Computed values

## clean palladium (111) surface, ordered monolayer of the carboxylic acid C11H5F17O2 (R-COOH → RCOO* + ½ H2, R = 1H,1H,2H,2H-perfluorodecyl), Γ = 3.81 molecules nm⁻², 1/cell
optB88-vdW on rev-vdW-DF2 geometries results
remark: not checked against measurements; r2SCAN+rVV10's magnetism here may be an artefact; noisy by about 0.05 eV
work function of the bare surface: 5.58 eV